| formula | symmetry | case | theory | remark | result |
|---|---|---|---|---|---|
| C6Te2F12 | P2_1/c, monoclinic | - | Meep, on r2SCAN with the gap of HSE06 | - | ER of the wire-grid polarizer (WGP) at 193 nm 6.7 dB; WGP transmittance at 193 nm 63 % |
| NiAs-type CuSn | - | - | Meep, on r2SCAN | - | ER of the wire-grid polarizer (WGP) at 193 nm 8.8 dB; WGP transmittance at 193 nm 26 % |
| AcMn2O6 | P-31m, trigonal | gap: HSE06, wavelength: 193, period: 100, width: 30, height: 150 | an index that was given by hand | with an index that was given by hand | ER of the wire-grid polarizer (WGP) at 193 nm 19.9 dB; WGP transmittance at 193 nm 36 %; thin-film refractive index (n) at λ = 193 nm 1.95; film k at 193 nm 0.78 |
| CuAlCl4 | P-42c | - | Meep, on r2SCAN with the gap of HSE06 | - | ER of the wire-grid polarizer (WGP) at 193 nm 7.1 dB; WGP transmittance at 193 nm 63 % |